DFT results

C₁₃H₁₀I₂N₂O (No. 15)
functional: r2SCAN+rVV10
valence-band separation Ev1 − Ev2: 0.00 eV

Ba5TeSe4 (Immm)
functional: r2SCAN+rVV10
valence-band separation Ev1 − Ev2: 0.00 eV

PmCaCsBr₆ (No. 163)
functional: r2SCAN+rVV10
valence-band separation Ev1 − Ev2: 0.00 eV

LiNdGeO4 (Pbcn)
functional: r²SCAN
valence-band separation Ev1 − Ev2: 0.00 eV

PtS₆Br₂ (No. 2)
functional: r2SCAN+rVV10
valence-band separation Ev1 − Ev2: 0.09 eV

Cs₆H₅Br (No. 12)
functional: r2SCAN+rVV10
valence-band separation Ev1 − Ev2: 0.08 eV

FrPH (No. 1)
functional: r2SCAN+rVV10
valence-band separation Ev1 − Ev2: 0.13 eV

C4H10AuO2PSe2 (Iba2)
functional: r2SCAN+rVV10
valence-band separation Ev1 − Ev2: 1.00 eV

P2H (C2/m)
functional: r2SCAN+rVV10
valence-band separation Ev1 − Ev2: 1.75 eV

ordered CdSe₀.₅S₀.₅ (No. 156)
functional: r2SCAN+rVV10
valence-band separation Ev1 − Ev2: 0.00 eV

C14H22O4 (P21)
functional: r2SCAN+rVV10
valence-band separation Ev1 − Ev2: 0.00 eV

C₁₃H₁₆N₆O (No. 2)
functional: r2SCAN+rVV10
valence-band separation Ev1 − Ev2: 0.08 eV

MgGaAlTe4 (I-4)
functional: r2SCAN+rVV10
valence-band separation Ev1 − Ev2: 0.00 eV

Cs₄B₂O₅ (No. 8)
functional: r²SCAN
valence-band separation Ev1 − Ev2: 0.42 eV

CdSrSbBr (No. 166)
functional: r2SCAN+rVV10
valence-band separation Ev1 − Ev2: 0.00 eV

NbCuN₂ (No. 166)
functional: r²SCAN
valence-band separation Ev1 − Ev2: 0.00 eV